Compound & Space group & System & Functional & Remark & Result & measured \\
\hline
Na2In2SnS6 & I-42d, No. 122 & - & r2SCAN+rVV10 & - & average volume per atom 27 Å^3/atom & - \\
skutterudite CoAs3 & - & - & r2SCAN meta-GGA & - & ρ 6.83 g/cm^3; formation energy with respect to competing phases -77 meV per atom; E_coh per atom 3.62 eV atom⁻¹ & density = 6.84 g/cm³ (cubic, 298 K) \\
CoVSiO5 & Cc, No. 9 & - & r2SCAN+U & - & min(E_non-FM) − EFM -4 meV per magnetic atom & - \\
Li2FeN2 & Ibam, No. 72 & - & r2SCAN linear response, mean field & - & mean-field T_N from linear-response exchange constants 1906 K & - \\
1T-GeI2 & - & - & r2SCAN+D4 & - & ρ 4.99 g/cm^3; formation energy with respect to competing phases -27 meV per atom & - \\
Cs2KAs & P63/mmc, No. 194 & - & HSE06 hybrid DFT & - & bulk modulus calculated with the HSE06 hybrid functional 12 GPa; elastic shear modulus μ at the HSE06 level 6 GPa; modulus of elasticity (HSE06) 15 GPa & - \\
Hg2ZnWO6 & R-3, No. 148 & - & r2SCAN meta-GGA & - & formation energy from the elements -1.3 eV atom⁻¹ & - \\
elpasolite Cs2NaYF6 & Fm-3m & - & DD-r2SCANH with spin-orbit coupling & - & bandgap difference (lowest direct − fundamental, DD-r2SCANH) 0.00 eV & - \\
MnSnF8 & Cmmm, No. 65 & - & r2SCAN+rVV10 & - & formation energy from the elements -2.6 eV atom⁻¹ & - \\
Li3Fe2O5 & P-1, No. 2 & - & r2SCAN+U & the magnetic order is undecided & magnetic moment 0.1 μB per atom & - \\
Y4Rh7Ge6 & I4/mmm, No. 139 & - & r2SCAN meta-GGA & - & magnetic moment 0.0 μB per atom & - \\
K2Mo4O11 & R-3c, No. 167 & - & r2SCAN meta-GGA & - & computed VBM–CBM gap 0.0 eV & - \\
CsMgSb & P4/nmm & - & r2SCAN meta-GGA & - & ρ 4.21 g/cm^3; E_coh per atom 2.39 eV atom⁻¹ & - \\
Cu3S2 & Im-3, No. 204 & - & r2SCAN meta-GGA & - & magnetic moment 0.0 μB per atom & - \\
KBaRuH7 & P-421m & - & DFT (PBEsol) & - & average volume per atom 14 Å^3/atom & - \\
NaY2CuSn2 & P3m1, No. 156 & - & DFT (PBEsol) & - & formation energy from the elements -0.5 eV atom⁻¹ & - \\
MgHfN2 & I41/amd, No. 141 & - & HSE06 hybrid DFT & - & computed smallest valence-to-conduction band separation at the same k-point 1.78 eV & - \\
YW3B2 & P6/mmm, No. 191 & - & DFT (PBE) & - & average volume per atom 15 Å^3/atom & - \\
ordered Rb1.5Na1.5GdBr6 & P1, No. 1 & - & r2SCAN+rVV10 & the magnetic order is undecided & maximum on-site magnetic moment 6.97 Bohr magnetons; net magnetization 0.25 T; min(E_non-FM) − EFM 0.0 meV per magnetic atom & - \\
Ag3LuTe3 & R-3c, No. 167 & - & HSE06 hybrid DFT & - & computed VBM–CBM gap 0.9 eV & - \\
Tl2ZnNiF6 & P4/mmm, No. 123 & - & r2SCAN+U & - & average volume per atom 14 Å^3/atom & - \\
CsScTe2 & I-42d, No. 122 & - & HSEsol & - & formation energy from the elements -1.3 eV atom⁻¹ & - \\
Li2FeO3 & P31, No. 144 & double counting: following, kelvin: 600 & PBEsol+DMFT at 600 K, paramagnetic & - & PM-phase electronic gap within DMFT 0.5 eV; largest persistent on-site moment along one axis in the paramagnetic DMFT solution 3.8 Bohr magnetons; maximum DMFT instantaneous local moment √⟨m_z²⟩ 3.96 Bohr magnetons & - \\
Lu4Zr3O12 & P-1, No. 2 & - & r2SCAN meta-GGA & - & formation energy from the elements -3.8 eV atom⁻¹ & - \\
wurtzite-derived BeSiN2 & - & - & the RPA on formation and cohesion (on PBEsol's orbitals) & - & RPA formation energy -1.32 eV atom⁻¹; RPA cohesive energy 5.61 eV atom⁻¹ & - \\
Cr2RuP & I-42m, No. 121 & - & DFT (PBE) & - & maximum on-site magnetic moment 0.82 Bohr magnetons; net magnetization 0.00 T; magnitude of the spin polarization at the Fermi level 0.0 %; min(E_non-FM) − EFM -3 meV per magnetic atom & - \\
α-PdBi2 & - & - & r2SCAN+rVV10 & - & ρ 11.56 g/cm^3; formation energy with respect to competing phases -10 meV per atom; E_coh per atom 3.39 eV atom⁻¹; density of states at the Fermi level 0.36 per eV per atom & density = 11.65 g/cm³ (α, X-ray density) \\
CsMnP & P4/nmm, No. 129 & - & DFT (PBE) & - & magnetic moment 0.0 μB per atom & - \\
Ca2HgTeO6 & P-1 & - & r2SCAN meta-GGA & - & G-modulus 38 GPa; tensile modulus 99 GPa & - \\
Li5Nd3C2 & P4/mmm, No. 123 & compare: mixture & DFT (PBE) & 4f levels left out & V_atom (PBE) 23.21 Å^3/atom; ΔEf (PBE) -0.036 eV atom⁻¹ & - \\
TaW2B2C & Cmmm, No. 65 & - & r2SCAN meta-GGA & - & bulk modulus 349 GPa & - \\
MgHg2Se3 & Imm2, No. 44 & - & r2SCAN+rVV10 & - & ρ 6.56 g/cm^3; formation energy with respect to competing phases 36 meV per atom; E_coh per atom 2.53 eV atom⁻¹ & - \\